DFT results

| compound | space group | method | remark | magnetic moment [μB per atom] |
|---|---|---|---|---|
| MoCoB2 | #62 | DFT-r2SCAN | - | 0.00 |
| Li3Nb4O8 | #10 | DFT-r2SCAN | - | 0.00 |
| CsAlMo2O8 (caesium aluminium molybdate) | #164 | DFT-HSE06 | - | 0.00 |
| K2Ag2SnSe4 | P2/c | DFT-PBE | - | 0.00 |
| BeWN2 | R3m | r²SCANh | - | 0.00 |
| Lu2RuC2 | #62 | DFT-PBE | - | 0.00 |
| BeHfF6 | #82 | DFT-r2SCAN | - | 0.00 |
| Ag3Au5S4 | #10 | DFT-PBEsol | - | 0.00 |
| KPbF3 | #148 | PBE0 | - | 0.00 |
| NbMnBe | Imma | DFT-r2SCAN | - | 0.00 |
| Mg5FeGe3 | #12 | DFT-r2SCAN | - | 0.00 |
| Na2Mn3F12 | #35 | r²SCAN+U | the magnetic order is undecided | 0.65 |
| Ni3TaSe4 | #215 | r²SCAN+rVV10 | - | 0.38 |
| La3FeSb5 | #193 | DFT-r2SCAN | - | 0.00 |
| LiNbSe2 | #157 | r²SCAN+rVV10 | - | 0.00 |
| FeNbO4 | I-4m2 | r²SCAN+rVV10 | - | 0.00 |
| HBSO5 | #24 | DFT-PBE | - | 0.00 |
| Co2(PO4)F | #15 | r²SCAN+U+rVV10 | - | 0.00 |
| Na3Mg2(CN2)2(N3)3 | #12 | r²SCAN+rVV10 | - | 0.00 |
| Ta2Te3 | #12 | DFT-r2SCAN | - | 0.00 |
| MnZnGe | #129 | DFT-r2SCAN | the magnetic order is undecided | 1.09 |
| Rb2AgAuI6 | #14 | r²SCAN+rVV10 | - | 0.00 |
| Li7Ti10Ni11Al11 | #25 | DFT-r2SCAN | the magnetic order is undecided | 0.02 |
| KMn3CuP3 | #25 | DFT-r2SCAN | the magnetic order is undecided | 0.51 |